Nb2AlC on N-terminated diamond(001) by r2SCAN with HSE06 band edges (remark: this method failed its lab check) -> n-type barrier height 3.41 eV, p-type barrier height 1.89 eV
PtGe2(010) (Pnnm)/InGaZnO4(11-20) (R3m) Schottky contact by r2SCAN+rVV10 with HSE06 band edges (remark: this method failed a lab check: a barrier's change between two metals on one substrate) -> n-type barrier height 0.12 eV, p-type barrier height 2.87 eV
WRh3 on AlN(0001) by r2SCAN with HSE06 band edges (remark: this method failed its lab check) -> n-type barrier height 3.34 eV, p-type barrier height 2.27 eV
GaN/a-Zr0.6Hf0.4O1.22N0.52 interface by r2SCAN with hybrid band edges (remark: a learned potential made the glass; this method failed a lab check: barrier for electrons) -> conduction band offset ΔE_c (positive if lower in GaN) 0.737 eV
TiCu2Al on Si(001) by r2SCAN with HSE06 band edges (remark: this method failed its lab check) -> n-type barrier height 0.35 eV, p-type barrier height 0.77 eV
amorphous Be0.7Hf0.3O1.3 on InGaAs2 by r2SCAN with hybrid band edges (remark: a learned potential made the glass; this method failed its lab check) -> conduction band offset ΔE_c (positive if lower in InGaAs2) 3.339 eV, valence band offset ΔE_v (positive if lower in Be0.7Hf0.3O1.3) 3.252 eV
Cd2SeTe(110) with an AuCu overlayer by r2SCAN with HSE06 band edges (remark: this method failed its lab check) -> n-type barrier height -0.01 eV, p-type barrier height 1.11 eV
InGaAs2(110) with a TiZn2 overlayer by r2SCAN with HSE06 band edges (remark: this method failed its lab check) -> n-type barrier height -0.30 eV, p-type barrier height 0.82 eV
Si(110) with a Hf5Si3 overlayer, with Y segregated at the interface by r2SCAN with HSE06 band edges (remark: this method failed its lab check) -> n-type barrier height 0.55 eV, p-type barrier height 0.56 eV
I4/mmm MoSi2(001) on Fm-3m Cs2ZrCl6(100) by r2SCAN+rVV10 with HSE06 band edges (remark: this method failed a lab check: a barrier's change between two metals on one substrate) -> n-type barrier height 2.03 eV, p-type barrier height 2.89 eV
Cr3Si on Si(001), with segregated As by r2SCAN with HSE06 band edges (remark: this method failed its lab check) -> n-type barrier height 0.51 eV, p-type barrier height 0.61 eV
Ti9Se2(010) (Pbam)/SrMg2Bi2(0001) (P-3m1) Schottky contact by r2SCAN+rVV10 with HSE06 band edges (remark: this method failed a lab check: a barrier's change between two metals on one substrate) -> n-type barrier height 0.36 eV
GaN/a-Sc0.8Nb0.2O1.7 interface by r2SCAN with hybrid band edges (remark: a learned potential made the glass; this method failed a lab check: barrier for electrons) -> conduction band offset ΔE_c (positive if lower in GaN) 1.386 eV
LuMg(100) (Pm-3m)/In2S3(001) (I41/amd) Schottky contact by r2SCAN+rVV10 with HSE06 band edges (remark: this method failed a lab check: a barrier's change between two metals on one substrate) -> n-type barrier height 0.42 eV, p-type barrier height 1.52 eV
4H-SiC/a-Hf0.8Ta0.2O1.28N0.55 interface by r2SCAN with hybrid band edges (remark: a learned potential made the glass; this method failed a lab check: barrier for electrons) -> conduction band offset ΔE_c (positive if lower in 4H-SiC) -0.095 eV
GaN/a-Si0.8In0.2O1.16N0.5 interface by r2SCAN with hybrid band edges (remark: a learned potential made the glass; this method failed a lab check: barrier for electrons) -> conduction band offset ΔE_c (positive if lower in GaN) 1.518 eV
YSe on BAs(001) by r2SCAN with HSE06 band edges (remark: this method failed its lab check) -> n-type barrier height 1.62 eV, p-type barrier height 0.14 eV
GaP/a-Al0.8Ca0.2O1.4 interface by r2SCAN with hybrid band edges (remark: a learned potential made the glass; this method failed its lab check) -> conduction band offset ΔE_c (positive if lower in GaP) 1.882 eV, valence band offset ΔE_v (positive if lower in Al0.8Ca0.2O1.4) 2.866 eV
interstitial F at the Al(001)/Ge(001) interface, 1.55·10¹⁴ at./cm² by HSE (remark: another sort of site lies lower; a lone dopant may differ; an idealized interface; the same calculation in r2SCAN failed its lab check) -> n-type Schottky barrier height 0.43 eV, Schottky barrier height for holes 0.32 eV
interface between Ni(111) and SrO(001) by r2SCAN+rVV10 with HSE06 band edges -> n-type barrier height 2.67 eV
Fm-3m CoSi2(111) on P-3m1 CaO2H2(0001) by r2SCAN+rVV10 with HSE06 band edges (remark: this method failed a lab check: a barrier's change between two metals on one substrate) -> n-type barrier height 4.46 eV, p-type barrier height 1.68 eV
interface between Pd(111) and LiTaO3(10−10) by r2SCAN+rVV10 with HSE06 band edges -> n-type barrier height 2.10 eV
interface between Cd(0001) and Ta3N5(011) by r2SCAN+rVV10 with HSE06 band edges -> n-type barrier height 0.00 eV
Ge7Sn/a-Ta2Zr2O9 interface by r2SCAN with hybrid band edges (remark: a learned potential made the glass; this method failed its lab check) -> conduction band offset ΔE_c (positive if lower in Ge7Sn) 2.338 eV, valence band offset ΔE_v (positive if lower in Ta2Zr2O9) 3.195 eV
P63/mmc Ti2AlN(0001) on Pm-3m LaAlO3(110) by r2SCAN+rVV10 with HSE06 band edges (remark: this method failed a lab check: a barrier's change between two metals on one substrate) -> n-type barrier height 0.46 eV, p-type barrier height 4.41 eV
HoMg(100) (Pm-3m)/ZrOS(100) (P213) Schottky contact by r2SCAN+rVV10 with HSE06 band edges (remark: this method failed a lab check: a barrier's change between two metals on one substrate; 4f levels left out) -> n-type barrier height 0.47 eV, p-type barrier height 3.01 eV
YAg(100) (Pm-3m)/ScBO3(10-14) (R-3c) Schottky contact by r2SCAN+rVV10 with HSE06 band edges (remark: this method failed a lab check: a barrier's change between two metals on one substrate) -> n-type barrier height 0.82 eV, p-type barrier height 5.50 eV
LaPd5 on O-terminated diamond(110) by r2SCAN with HSE06 band edges (remark: this method failed its lab check) -> n-type barrier height 3.75 eV, p-type barrier height 1.55 eV
Zr5Si3(10-10) (P63/mcm)/BN(110) (F-43m) Schottky contact by r2SCAN+rVV10 with HSE06 band edges (remark: this method failed a lab check: a barrier's change between two metals on one substrate) -> n-type barrier height 2.91 eV, p-type barrier height 2.88 eV
YB4(110) (P4/mbm)/CaF2(111) (Fm-3m) Schottky contact by r2SCAN+rVV10 with HSE06 band edges (remark: this method failed a lab check: a barrier's change between two metals on one substrate) -> n-type barrier height 2.91 eV, p-type barrier height 6.58 eV
Pnma Ir2Si(001) on P-3m1 CaCd2As2(0001) by r2SCAN+rVV10 with HSE06 band edges (remark: this method failed a lab check: a barrier's change between two metals on one substrate) -> n-type barrier height 0.66 eV, p-type barrier height 0.25 eV
Au(111) (Fm-3m)/MgB4(100) (Pnma) Schottky contact by r2SCAN+rVV10 with HSE06 band edges (remark: this method failed a lab check: a barrier's change between two metals on one substrate) -> n-type barrier height 1.28 eV, p-type barrier height -0.61 eV